Within harmonic transition-state theory on rev-vdW-DF2, the reaction CCHCHC(CC)CC* → CCHCHCCC* + C2* on Ru(10-11) (remark: this method missed its lab check on barriers; the barrier may be far too high, as the path may not begin at the reactant's lowest pose) is found to have a log10 of the forward rate constant in s⁻¹ (200 °C) of 2.4, a log10 of the forward rate constant in s⁻¹ (300 °C) of 4.4, a log10 of the forward rate constant in s⁻¹ (400 °C) of 5.8 and a log10 of the backward rate constant in s⁻¹ (300 °C, per site at unit coverages) of 0.2.